Calculated properties

SevenNet-l3i5 (machine-learned potential) gives ordered CuS0.5Se0.5 [P3m1] an E_f of -0.14 eV per atom.